According to RPBE, Sb at the Σ7 (321)[-111] symmetric tilt grain boundary in bcc Mo (one solute atom per 0.93 nm²) (remark: the same calculation in r2SCAN missed its lab check) has a solute segregation energy to the lowest-energy site from a substitutional site in bulk Mo (negative if bound) of -0.99 eV.